{"compound": "Nb11WB12O", "space_group": "Amm2, orthorhombic", "system": "treated as non-magnetic", "method": "r²SCAN", "E_f [eV/atom]": -0.79}
{"compound": "TiSb2O6(OH)2", "space_group": "C2/m", "method": "r2SCAN+rVV10", "E_f [eV/atom]": -1.78}
{"compound": "Er5Rh2Te2", "space_group": "Cmce, orthorhombic", "method": "r2SCAN+rVV10", "E_f [eV/atom]": -1.15}
{"compound": "Ba3Hf2O7", "space_group": "I4/mmm, tetragonal", "method": "r²SCAN", "E_f [eV/atom]": -3.52}